DFT results

| Crystal | Symmetry | Method | Remark | Highest Γ-point phonon frequency [cm^-1] |
|---|---|---|---|---|
| orthorhombic SnLi2O3 | Cmc21, #36 | rigid-ion Morse (force field) | without LO-TO splitting | 770 |